Q: What does DFT (r2SCAN) give for Ba3MoS6 in C2?
A: The calculated bandgap energy is 0.39 eV.